[DFT-r2SCAN] CuSO3F in C2/m, no. 12: formation energy = -1.3 eV per atom
[DFT-r2SCAN] rutile-type FeO2: largest atomic moment = 2.93 μB, magnetisation = 0.00 T, lead of parallel spins over the best other order = -198 meV per magnetic atom
[DFT-r2SCAN] Sc2Se3 in Fddd, no. 70: density = 4.48 g/cm³, energy above competing phases = -100 meV/atom, cohesive energy = 5.10 eV/atom [measured: density 4.55 g/cm³ (Sc2S3 type, orthorhombic, 298 K), cohesive energy 4.91 eV per atom (heats of formation)]
[DFT-HSE06] GaO in Aea2: calculated band gap = 3.0 eV
[r2SCAN+U+rVV10] Cu2V4O11 in C2/m, no. 12: density = 4.04 g/cm³, energy above competing phases = 69 meV/atom
[DFT-r2SCAN] Ba2AgGaO4 (210) in P4/mmm, no. 123: ionization potential = 4.0 eV
[r2SCAN+U, scaled to measurement] corundum-type Mg4Ta2O9, ion: Mn2+: energy of Mn²⁺'s emission from r2SCAN+U = 1.87 eV
[HSEsol] Ag6Re2O8TeSe in P21, no. 4: volume = 20 Å³ per atom
[r2SCAN+rVV10] CaBe2(NH3)2F6 (0001) in P-3, no. 147: surface energy = 0.5 J/m²
[DFT-HSE06] Ti3Te2O12 in P321, no. 150: calculated band gap = 3.7 eV
[r2SCAN+rVV10] Na2SrTeI2 in Pmmn, no. 59: mean electron effective mass = 0.75 electron masses
[G0W0 from r2SCAN] Cs2RbAl2AsSe3 in Pnma, no. 62: calculated band gap by G0W0 = 2.93 eV
[DFT-r2SCAN] CuAlSi2P4 in P-42m: formation energy = -0.4 eV per atom
[DFT-r2SCAN] Na2HgCd2Te4 (110) in C2/c, no. 15: surface energy = 0.2 J/m²
[DFT-r2SCAN] Au2Al3Sn in R-3m: density = 8.26 g/cm³, energy above competing phases = 41 meV/atom, cohesive energy = 3.83 eV/atom, states at Fermi level = 0.34 per eV per atom
[RPBE] La2PbBi (001) in Pmmn, no. 59 (remark: on the La side of (001), next to La and Pb): barrier to splitting gaseous N2 in RPBE = 1.25 eV